| Crystal | Symmetry | Functional | Result |
|---|---|---|---|
| Ag2AuTlTiSe4 | P-42m | DFT (r2SCAN) | ΔEf -0.54 eV per atom |
| MgHg4S3Te2 | R3m | DFT (LDA) | atomic volume 28.0 Å³ per atom |
| Hf4GeC2P | P-6m2 | DFT-PBEsol | lowest zone-centre optic mode frequency (negative when imaginary) 72.47 1/cm; ρph(300 K) in the ab plane 20.29 micro-ohm cm; c-axis resistivity due to electron-phonon scattering at 300 K 56.15 micro-ohm cm; electron-phonon coupling strength λ 0.299; electron MFP at 300 K 8.124 nm |
| Ta2V3Mn | R-3m | HSEsol | atomic volume 14.0 Å³ per atom |